Calculated properties

We ran DFT-PBEsol on SrSc2ZrO6 [R32] and found that its theoretical density is 4.831 g/cm³, its mean distance to the closest neighbouring atom is 2.043 angstrom, its a is 5.626 angstrom, its lattice constant c is 13.72 angstrom and its avg. NN distance at the Sr site (3 neighbors) is 2.377 angstrom.
When GeSi3O8 [Immm] is calculated with PET-OMat-S (machine-learned potential) (remark: without LO-TO splitting), the maximum zone-center phonon frequency (no LO-TO splitting) is 877 1/cm.